First-principles data

Q: What does LDA give for tetragonal Al5Ni4Pt (space group P4/mmm)?
A: The cell volume per atom is 12.0 Å3/atom.

Q: What does r2SCAN give for trigonal ZnHg2MgTe4 (space group P3m1)?
A: The crystal density is 6.236 g/cm^3, the average distance from each atom to its closest neighbor is 2.764 angstrom, the lattice constant a is 4.536 angstrom, the c-axis length is 14.96 angstrom and the mean distance between the magnesium site and the 4 closest atoms is 2.788 angstrom.

Task: estimate the MACE-MPA-0 (machine-learned potential) result for hexagonal CdCaOSe (space group P63mc).
Answer: formation energy per atom -1.72 eV per atom

Task: estimate the r2SCAN result for rhombohedral Mo2W2Nb3 (space group R-3m).
Answer: calculated bandgap energy 0.00 eV

Task: estimate the r2SCAN+D3(BJ)-ATM result for rhombohedral BeRb2Cs2AsP (space group R3m) (biaxially strained by +2.25% in the (0001) plane, cell otherwise fixed) (remark: doubtful).
Answer: ε∞ (isotropic average) 4.333 and long-wavelength refractive index n∞ averaged over polarisation directions 2.082

Q: What does HSE06 give for Ru3CuAl4 (space group Pmmm)?
A: The near-Fermi-level density of states (DOS, window half-width ≈ 0.2 eV) is 0.171 states/eV per atom.

Q: What does r2SCAN+D3(BJ) give for tetragonal Sc3S4 (space group I4/mmm) (under biaxial strain of +0.8% in the (100) plane)?
A: The cell volume per atom is 19.6 Å3/atom.

Task: estimate the r2SCAN+D3(BJ)-ATM result for tetragonal Cu2PS4 (space group I-42m).
Answer: cell volume per atom 18.9 Å3/atom